Compound & System & Theory & Remark & Result \\
\hline
ionization of the monoanion [VO(O2)(OH)2]⁻ to the dianion [VO2(O2)(OH)]²⁻ and H⁺ in aqueous media & ligand, in any protonation state: peroxide & ωB97M-V/SMD//B3LYP-D4 with no outer waters and a literature proton hydration energy & this method missed its lab check; the method's mean absolute error on like measurements is 4.1 log units & pKa at 25 °C 10.1; standard Gibbs energy of reaction at 25 °C 57.6 kJ/mol \\
aqueous equilibrium [Sc(H2O)7]³⁺ ⇌ [Sc(OH)(H2O)5]²⁺ + H2O + H⁺ & - & ωB97M-V/SMD//B3LYP-D4 with 12 explicit outer waters plus a DLPNO-CCSD(T) correction found without them & the same calculation in ωB97M-V/SMD missed its lab check; the method's mean absolute error on like measurements is 1.9 log units & pKa at 25 °C 2.2 \\
reaction [Zn(H3SiO4)(H2O)5]⁺(aq) ⇌ [Zn(H3SiO4)(OH)(H2O)4](aq) + H⁺(aq) & ligand, in any protonation state: silicate & r²SCAN-D4/SMD//B3LYP-D4 with no outer waters and a literature proton hydration energy & the same calculation in ωB97M-V/SMD missed its lab check; the method's mean absolute error on like measurements is 4.0 log units & pKa at 25 °C 9.2 \\
the aqueous equilibrium [Cu(C5H7O2)(H2O)] ⇌ [Cu(C5H7O2)(OH)]⁻ + H⁺ & ligand, in any protonation state: acetylacetonate & ωB97M-V/C-PCM//B3LYP-D4 with no outer waters and a literature proton hydration energy & the same calculation in ωB97M-V/SMD missed its lab check & pKa at 25 °C 13.2 \\
aqueous-phase H⁺ dissociation step from C6H8NO6⁻ to C6H7NO6²⁻ & ligand, in any protonation state: nitrilotriacetate & ωB97M-V/SMD//B3LYP-D4 with 12 explicit outer waters plus a DLPNO-CCSD(T) correction found without them & the method's mean absolute error on like measurements is 1.0 log units & pKa at 25 °C 4.1 \\
deprotonation of [Al(C4H5O6)(H2O)4]²⁺ in water to give [Al(C4H4O6)(H2O)4]⁺ and H⁺ & ligand, in any protonation state: L-tartrate & DLPNO-CCSD(T)/CBS//B3LYP-D4 plus ωB97M-V/SMD solvation with no outer waters and a literature proton hydration energy & the same calculation in ωB97M-V/SMD missed its lab check; the method's mean absolute error on like measurements is 4.4 log units & pKa at 25 °C -4.2 \\
the aqueous equilibrium [Ru(H2PO4)(H2O)5]²⁺ ⇌ [Ru(HPO4)(H2O)5]⁺ + H⁺ & ligand, in any protonation state: phosphate & LC-ωPBE-D3(BJ)/SMD//B3LYP-D4 with no outer waters and a literature proton hydration energy & the same calculation in ωB97M-V/SMD missed its lab check; the method's mean absolute error on like measurements is 4.1 log units & pKa at 25 °C -1.5 \\
reaction [Al(C6H4O2)(H2O)4]⁺(aq) ⇌ [Al(C6H4O2)(OH)(H2O)3](aq) + H⁺(aq) & ligand, in any protonation state: catecholate & r²SCAN-D4/SMD//B3LYP-D4 with no outer waters and a literature proton hydration energy & the same calculation in ωB97M-V/SMD missed its lab check; the method's mean absolute error on like measurements is 4.0 log units & pKa at 25 °C 2.8 \\
the aqueous equilibrium [Ni(C3H4N2)(H2O)5]²⁺ ⇌ [Ni(C3H4N2)(OH)(H2O)4]⁺ + H⁺ & ligand, in any protonation state: pyrazole & ωB97M-V/C-PCM//B3LYP-D4 with no outer waters and a literature proton hydration energy & the same calculation in ωB97M-V/SMD missed its lab check & pKa at 25 °C 7.1 \\
ionization of the monoanion [Sn(OH)5(H2O)]⁻ to the dianion [Sn(OH)6]²⁻ and H⁺ in aqueous media & - & PBE0-D3(BJ)/SMD//B3LYP-D4 with 12 explicit outer waters & the same calculation in ωB97M-V/SMD missed its lab check; the method's mean absolute error on like measurements is 2.2 log units & pKa at 25 °C 8.4 \\
ionization of the monoanion [MoO3(C2H4NO2)(H2O)]⁻ to the dianion [MoO3(C2H4NO2)(OH)]²⁻ and H⁺ in aqueous media & ligand, in any protonation state: glycinate & LC-ωPBE-D3(BJ)/SMD//B3LYP-D4 with no outer waters and a literature proton hydration energy & the same calculation in ωB97M-V/SMD missed its lab check; the method's mean absolute error on like measurements is 4.1 log units & pKa at 25 °C 13.8 \\
reaction [Ru(SO4)(H2O)5]⁺(aq) ⇌ [Ru(SO4)(OH)(H2O)4](aq) + H⁺(aq) & ligand, in any protonation state: sulfate & ωB97M-V/C-PCM//B3LYP-D4 with no outer waters and a literature proton hydration energy & the same calculation in ωB97M-V/SMD missed its lab check & pKa at 25 °C -5.4 \\
dissociation of C4H6O5 into H⁺ and C4H5O5⁻ in aqueous solution & ligand, in any protonation state: L-malate & r²SCAN-D4/SMD//B3LYP-D4 with 12 explicit outer waters & the method's mean absolute error on like measurements is 2.0 log units & pKa at 25 °C 5.4 \\
reaction [AlF2(H2O)4]⁺(aq) ⇌ [AlF2(OH)(H2O)3](aq) + H⁺(aq) & - & ωB97M-V/SMD//B3LYP-D4 with no outer waters and a literature proton hydration energy & this method missed its lab check; the method's mean absolute error on like measurements is 4.1 log units & pKa at 25 °C 3.9; standard Gibbs energy of reaction at 25 °C 22.2 kJ/mol \\
[Si(C2HO4)(OH)3(H2O)] = [Si(C2O4)(OH)3]⁻ + H2O + H⁺ in water & ligand, in any protonation state: oxalate & PBE0-D3(BJ)/SMD//B3LYP-D4 with no outer waters and a literature proton hydration energy & the same calculation in ωB97M-V/SMD missed its lab check; the method's mean absolute error on like measurements is 4.1 log units & pKa at 25 °C -5.5 \\
aqueous-phase deprotonation [Zr(OH)2(H2O)6]²⁺ → [Zr(OH)3(H2O)3]⁺ + H⁺ + 2 H2O & - & PBE0-D3(BJ)/SMD//B3LYP-D4 with 12 explicit outer waters & the same calculation in ωB97M-V/SMD missed its lab check; the method's mean absolute error on like measurements is 2.2 log units & pKa at 25 °C -2.4 \\